Crystal & Symmetry & System & Theory & Result \\
\hline
zircon-type ThSiO$_4$ & - & - & HSE06, with r2SCAN's spin-orbit correction & calculated photodiode E$_g$ 6.93 eV \\
ZnGeAsP & I2$_1$2$_1$2$_1$ & - & HSEsol & ΔH$_f$ -0.24 eV/atom \\
BeSiAsP & I212121 & (102) surface & r2SCAN meta-GGA & E$_{surf}$ 1.14 J/m^2 \\
V$_3$AlO$_9$ & C2/c & - & r2SCAN+U & G-modulus 35 GPa; Young's modulus 85 GPa \\
GaGeO$_3$ & P-31m & - & DD-RSH-CAM with spin-orbit coupling & calculated electronic band gap 5.46 eV \\
TaGeSi & P3$_2$12 & - & r2SCAN meta-GGA & unscreened plasma frequency ω$_p$ from the r²SCAN functional 3.68 eV; r2SCAN square-wire resistivity ρ (w = 8 nm, T = 300 K) 49.1 μΩ-cm; r2SCAN electron-phonon resistivity at 77 K in the Ziman approximation 6.42 μΩ-cm; τ$_{Drude}$ (300 K, r2SCAN) 7.7 fs; phonon-limited TCR at 300 K 0.376 % per K; resistivity ratio of the least conductive to the most conductive direction at the r2SCAN level 1.48 \\
SnLiS$_2$ & R-3m & - & r2SCAN+rVV10 & ΔH$_f$ -0.84 eV/atom \\
defect chalcopyrite CdGa2Te4 & I-4 & - & Boltzmann equation in r2SCAN & r2SCAN BTE coherent share of κ$_{lat}$ at 300 K 1.10 %; ratio of largest to smallest principal lattice thermal conductivity at 300 K from the phonon Boltzmann equation at the r²SCAN level 1.19; lattice contribution to the thermal conductivity along the least conducting axis at 300 K, calculated by solving the BTE with the r²SCAN functional 3.39 W m⁻¹ K⁻¹; average frequency-normalised phonon linewidth at 300 K (Boltzmann transport, r2SCAN) 0.99 %; r2SCAN BTE lattice thermal conductivity at 300 K, averaged over x, y and z 3.60 W m⁻¹ K⁻¹; average lattice thermal conductivity at 300 K for a grain size of 20 nm (r2SCAN) 0.982 W m⁻¹ K⁻¹ \\
WO3 & P21/c & - & r2SCAN+rVV10 & magnetization M 0.00 μB/atom \\
hafnon (HfSiO$_4$) & - & - & r2SCANh, of the electrons alone, at long wavelengths & birefringence δ 0.052; optical refractive index 1.892 \\
Au$_{11}$Mn$_3$ & C2/m & - & r2SCAN meta-GGA & atomic volume 17.0 Å³/atom \\
orthorhombic VCrO$_4$ & Cmcm & temperature: 300 & Boltzmann equation in r2SCAN+U & mean relative phonon linewidth at 300 K (BTE, r2SCAN+U) 0.65 %; relative contribution of phonon coherences to the lattice thermal conductivity at 300 K (BTE, r2SCAN+U) 0.81 % \\
ordered Hg$_{0.2}$Cd$_{0.8}$Te & I-4 & temperature: 300 & r2SCAN+rVV10 & max. principal κ$_L$ (300 K, BTE, r2SCAN) 1.45 W m⁻¹ K⁻¹; average lattice thermal conductivity κ$_L$ at 300 K without isotope scattering (Boltzmann transport equation, r2SCAN) 1.41 W m⁻¹ K⁻¹; proportion of heat-carrying phonon scattering due to four-phonon interactions in an r2SCAN BTE calculation at 300 K 30.4 %; phonon mean free path at which the normalized cumulative κ$_L$ reaches 0.5 (BTE with r2SCAN, T = 300 K) 84.5 nm; κ$_{ph}$,a (300 K, r2SCAN BTE) 1.45 W m⁻¹ K⁻¹; lattice thermal cond. κ$_{latt}$ ∥ b (T = 300 K, r2SCAN, Boltzmann eq.) 1.45 W m⁻¹ K⁻¹ \\
W$_5$Ti & Cmmm & - & r2SCAN, with independent particles & film k at 193 nm 3.44; Re(ñ) of the film at 193 nm 1.41; film thickness required to reach an optical density of 3 at 193 nm 31 nm \\
VNiLiO$_4$ & Imma & - & r2SCAN+U & calculated direct gap E$_g$^dir 3.04 eV \\
AlSiCN & P3m1 & - & r2SCAN meta-GGA & ΔH$_f$ -0.92 eV/atom \\